First-principles data

crystal  symmetry  system  functional  remark  specific surface energy [J m⁻²]
Al3Ag  Pm-3m  (111) surface, 4.7 Å film  DFT-PBE  doubtful: it includes the strain energy of another functional's geometry  0.64
B20 NiSi  P213  (001) surface, 4.5 Å film  DFT-r2SCAN  doubtful: it includes the strain energy of another functional's geometry  1.04
TlNi2Se2  I4/mmm, No. 139  (101) facet, 3.7 Å thick layer  DFT-PBEsol  -  0.50
HfTiO4  C2/m  (001) surface, 21.6 Å film  MACE-MPA-0 (machine-learned potential)  -  1.59